- Al (space group Fm-3m), N<sub>i</sub>, at 1 bar N<sub>2</sub>, assuming no compound formation: PBEsol on rescaled r²SCAN geometries (remark: the same calculation in r2SCAN missed its lab check on heats of solution; beyond the dilute limit, so only a formal value) log10 of the solubility in N atoms per host atom (100 °C) 7.4, log10 of the solubility in N atoms per host atom (400 °C) 2.2, log10 of the solubility in N atoms per host atom (800 °C) -0.2
- W (space group Im-3m), N<sub>i</sub>, at 1 bar N<sub>2</sub>, assuming no compound formation: RPBE on rescaled r²SCAN geometries (remark: the same calculation in r2SCAN missed its lab check on heats of solution) log10 of the solubility in N atoms per host atom (100 °C) -28.3, log10 of the solubility in N atoms per host atom (400 °C) -17.5, log10 of the solubility in N atoms per host atom (800 °C) -12.4
- RhAl (space group Pm-3m), N<sub>i</sub>, at 1 bar N<sub>2</sub>, assuming no compound formation: PBEsol on rescaled r²SCAN geometries (remark: not checked against measurements) log10 of the solubility in N atoms per host atom (100 °C) -40.1, log10 of the solubility in N atoms per host atom (400 °C) -24.0, log10 of the solubility in N atoms per host atom (800 °C) -16.5
- V (space group Im-3m), N<sub>i</sub>, NH<sub>3</sub>/H<sub>2</sub> atmosphere at 1 bar per gas, in the absence of compound formation: PBEsol on rescaled r²SCAN geometries (remark: the same calculation in r2SCAN missed its lab check on heats of solution; run without spin, though r2SCAN would give the crystal moments; beyond the dilute limit, so only a formal value) log10 of the solubility in N atoms per host atom (100 °C) 32.9, log10 of the solubility in N atoms per host atom (400 °C) 18.9, log10 of the solubility in N atoms per host atom (800 °C) 12.7